Compound & System & Method & Remark & Activation energy E_a (reference: reactants adsorbed separately) [eV] \\
\hline
NH₂* + O* → NH* + OH* step on the (110) surface of IrAl with mixed Al/Ir termination & - & RPBE//rev-vdW-DF2 & - & 1.04 \\
reaction Ru(EtCp)* + O* → Ru(cyclo[C(CH2CH3)CCHCHCH])* + OH* on Ru(10-15) & - & optB88-vdW//rev-vdW-DF2 & the same calculation in rev-vdW-DF2 missed its lab check; the barrier may be far too high, as the path may not begin at the reactant's lowest pose & 1.59 \\
the reaction NH3* + F* → NH2* + HF* on Si-terminated CoSi2(111) & - & RPBE//rev-vdW-DF2 & a lower minimum lies just before the saddle & 1.20 \\
the reaction MoO2Br2* + B* → MoO2Br* + BBr* on Mo(321) & - & RPBE//rev-vdW-DF2 & the saddle has no imaginary mode on a rigid slab; close to its periodic image, so may depend on the cell's size; the barrier may be too low, as DFT didn't follow the whole path & 1.39 \\
reaction Ir(MeCp)(chd)* + O* → Ir(chd)* + cyclo[C(CH3)(O)CHCHCHCH]* on Ir(211) & chd: 1,3-cyclohexadiene & RPBE//rev-vdW-DF2 & the saddle is only one stage's, and another may be higher; a much lower path may exist; DFT didn't follow the whole path & 3.30 \\
reaction Sc(C2H5)Cp2* + H* → ScCp2* + C2H6* on Al/Sc-terminated Al3Sc(111) & - & optB88-vdW//rev-vdW-DF2 & the same calculation in rev-vdW-DF2 missed its lab check & 0.98 \\
reaction Rh(cod)* + O* → Rh(cyclo[CCH2CH2CHCHCH2CH2CH])* + OH* on Rh(211) & cod: 1,5-cyclooctadiene & optB88-vdW//rev-vdW-DF2 & the same calculation in rev-vdW-DF2 missed its lab check & 1.30 \\
surface step AlI* + H* → Al* + HI* on the Al/Ni-terminated NiAl(110) surface & - & RPBE//rev-vdW-DF2 & only an estimate, as no saddle converged & 2.25 \\